Simulation summary

PBEsol+D3 run on monoclinic cadmium metasilicate, -2% uniaxial strain along [010] (remark: doubtful) finished: hole eff. mass (directional harmonic avg.) = 4.544 m₀
HSE06 run on Ca2MgSi2Se7 in P-421m finished: calculated electronic band gap = 3.25 eV
rVV10 run on C10H6Cl2N2S2 in P-1, at 1 GPa finished: lowest optical phonon frequency at Γ (imaginary shown as negative) = 61.72 cm-1
PBEsol run on BeZn3S3Se in P3m1 finished: conduction-band effective mass = 0.19 m₀
PET-OMat-S (machine-learned potential) run on Ta₇CrAu₄ intermetallic in I4mm (remark: without LO-TO splitting) finished: highest-frequency Γ mode without LO–TO splitting = 223 cm-1
PBEsol run on rubidium lithium selenide (RbLiSe) in P4/nmm, +1.2% uniaxial strain along [100] finished: lowest optical phonon frequency at Γ (imaginary shown as negative) = 67.37 cm-1, ⟨ε∞⟩ = 4.206, orientationally averaged refractive index in the long-wavelength limit = 2.051
PET-OMat-S+D3(BJ) (machine-learned potential) run on CaS2C2O6F6 in R-3, +2.4% biaxial strain in the (0001) plane finished: strain energy Es = 0.574 meV/atom, direction-averaged in-plane stress σip (positive for tension) = 0.230 GPa
HSE06 run on Hg₂Cd₆S₇Se in P3m1, +2% biaxial strain in the (11-20) plane finished: V/N = 26.6 Å^3/atom
PBEsol run on cobalt silicide (Co₅Si) in Cmmm, no spin finished: density of states N(E) averaged over approximately EF ± 0.4 eV = 1.663 states/eV per atom, ΔE vs. the FM-initialized calculation = 37.53 meV per Co atom
r²SCAN run on RuIr3O8 in Immm finished: lattice parameter a = 6.324 Å, lattice parameter b = 6.364 Å, lattice parameter c = 6.367 Å, ρ_calc = 10.44 g/cc, ⟨dNN⟩ = 1.961 Å
MACE-MPA-0 (machine-learned potential) run on Ni₃AgSn₂Bi intermetallic in Cm finished: lowest optical phonon frequency at Γ (imaginary shown as negative) = 53.25 cm-1
r2SCAN-L run on HfCrIr₆ intermetallic in P4/mmm, on the lattice of HfCrPt6 finished: density of states N(E) averaged over approximately EF ± 0.2 eV = 0.811 states/eV per atom, DOS spin polarization near EF = 29.50 %, largest atomic spin magnetic moment = 2.075 μB